In2AlPAs2 (Pm, #6); BEEF-vdW (remark: doubtful: it includes the strain energy of another functional's geometry); ΔE_f -0.28 eV per atom